wurtzite Al0.75Sc0.25N with Y on 8.33% of the cation sites ((0001) film at 0% biaxial strain, one quasi-random Al32Sc12Y4N48 cell) was studied in r²SCAN+rVV10, where its mean Z*⊥(Al), perpendicular to c equals 2.63 e, its mean Z*33 of Al (3 ∥ c) equals 2.74 e, its mean Z*⊥(Y), perpendicular to c equals 3.20 e, its mean Z*33 of Y (3 ∥ c) equals 3.35 e, its mean Z*⊥(Sc), perpendicular to c equals 3.01 e and its mean Z*33 of Sc (3 ∥ c) equals 3.29 e.
Within r²SCAN+rVV10, wurtzite AlN with Y on 16.7% of the cation sites, with the dopants confined to every second basal plane (stress-free, Al40Y8N48 cell) is found to have a mean Z*⊥(Al), perpendicular to c of 2.59 e, a mean Z*33 of Al (3 ∥ c) of 2.68 e, a mean Z*⊥(Y), perpendicular to c of 3.22 e, a mean Z*33 of Y (3 ∥ c) of 3.20 e, a mean Z*⊥(N), perpendicular to c of -2.69 e and a mean Z*33 of N (3 ∥ c) of -2.77 e.
Within r²SCAN+rVV10, orthorhombic Pca2_1 Hf0.5Zr0.5O2 with Al and Ga on 3.12% and 3.12% of the cation sites and compensating V_O on 1.56% of the O sites (stress-free, one quasi-random Hf15Zr15AlGaO63 cell) is found to have a mean Born dynamical charge of Al of 3.31 e, a mean Born dynamical charge of Hf of 5.20 e, a mean Born dynamical charge of Zr of 5.29 e, a mean Born dynamical charge of Ga of 3.58 e and a mean Born dynamical charge of O of -2.61 e.
Within r²SCAN+rVV10, wurtzite AlN with B on 8.33% of the cation sites, with the dopants confined to every second basal plane (stress-free, Al44B4N48 cell) is found to have a mean Z*⊥(Al), perpendicular to c of 2.53 e, a mean Z*33 of Al (3 ∥ c) of 2.70 e, a mean Z*⊥(B), perpendicular to c of 2.36 e, a mean Z*33 of B (3 ∥ c) of 2.33 e, a mean Z*⊥(N), perpendicular to c of -2.52 e and a mean Z*33 of N (3 ∥ c) of -2.67 e.
Within r²SCAN+rVV10, wurtzite AlN doped with Zr (6.25% of cation sites), charge-compensated by cation vacancies (2.08% of cation sites) ((0001) film at +1% biaxial strain, one quasi-random Al44Zr3N48 cell) is found to have a mean Z*⊥(Al), perpendicular to c of 2.57 e, a mean Z*33 of Al (3 ∥ c) of 2.75 e, a mean Z*⊥(Zr), perpendicular to c of 3.71 e, a mean Z*33 of Zr (3 ∥ c) of 4.27 e, a mean Z*⊥(N), perpendicular to c of -2.59 e and a mean Z*33 of N (3 ∥ c) of -2.79 e.
Within r²SCAN+rVV10, wurtzite-type AlN with indium on 16.7% of the cation sites, segregated to every second (0001) plane (stress-free, Al40In8N48 cell) is found to have a mean Z*⊥(Al), perpendicular to c of 2.56 e, a mean Z*33 of Al (3 ∥ c) of 2.70 e, a mean Z*⊥(In), perpendicular to c of 2.64 e, a mean Z*33 of In (3 ∥ c) of 2.83 e, a mean Z*⊥(N), perpendicular to c of -2.57 e and a mean Z*33 of N (3 ∥ c) of -2.72 e.
Within r²SCAN+rVV10, m-ZrO2 (space group P21/c) with substitutional Al at 6.25% and Ga at 6.25% of cation sites plus charge-compensating vacancies at 3.12% of O sites (stress-free, one quasi-random Zr28Al2Ga2O62 cell) is found to have a mean Born dynamical charge of Al of 3.42 e, a mean Born dynamical charge of Zr of 5.19 e, a mean Born dynamical charge of Ga of 3.46 e and a mean Born dynamical charge of O of -2.57 e.
Within r²SCAN+rVV10, Zn-Sn co-doped wurtzite AlN with 8.33% Zn and 8.33% Sn on the cation sites (stress-free, one quasi-random Al40Zn4Sn4N48 cell) is found to have a mean Z*⊥(Al), perpendicular to c of 2.56 e, a mean Z*33 of Al (3 ∥ c) of 2.70 e, a mean Z*⊥(Zn), perpendicular to c of 1.79 e, a mean Z*33 of Zn (3 ∥ c) of 1.94 e, a mean Z*⊥(Sn), perpendicular to c of 3.18 e and a mean Z*33 of Sn (3 ∥ c) of 3.57 e.
Within r²SCAN+rVV10, wurtzite-structure Al0.75Sc0.25N with 4.17% of its cation sites occupied by Gd (stress-free, one quasi-random Al34Sc12Gd2N48 cell) is found to have a mean Z*⊥(Al), perpendicular to c of 2.62 e, a mean Z*33 of Al (3 ∥ c) of 2.72 e, a mean Z*⊥(Sc), perpendicular to c of 3.02 e, a mean Z*33 of Sc (3 ∥ c) of 3.27 e, a mean Z*⊥(Gd), perpendicular to c of 3.26 e and a mean Z*33 of Gd (3 ∥ c) of 3.36 e.
Within r²SCAN+rVV10, monoclinic (P21/c) HfO2 where Al occupies 6.25% of the cation sites and F occupies 3.12% of the anion sites (stress-free, one quasi-random Hf30Al2O62F2 cell) is found to have a mean Born dynamical charge of Al of 3.40 e, a mean Born dynamical charge of Hf of 5.09 e, a mean Born dynamical charge of O of -2.53 e and a mean Born dynamical charge of F of -1.49 e.
m-ZrO2 (space group P21/c) with substitutional Al at 12.5% and Si at 6.25% of cation sites plus charge-compensating vacancies at 3.12% of O sites (stress-free, one quasi-random Zr26Al4Si2O62 cell) was studied in r²SCAN+rVV10, where its mean Born dynamical charge of Al equals 3.28 e, its mean Born dynamical charge of Zr equals 5.16 e, its mean Born dynamical charge of Si equals 4.09 e and its mean Born dynamical charge of O equals -2.51 e.
Within r²SCAN+rVV10, monoclinic (P21/c) Hf0.5Zr0.5O2 with Al on 6.25% of the cation sites, compensating vacancies on 1.56% of the O sites and uncompensated vacancies on 1.56% of the O sites (stress-free, one quasi-random Hf15Zr15Al2O62 cell) is found to have a mean Born dynamical charge of Al of 3.29 e, a mean Born dynamical charge of Hf of 5.18 e, a mean Born dynamical charge of Zr of 5.06 e and a mean Born dynamical charge of O of -2.58 e.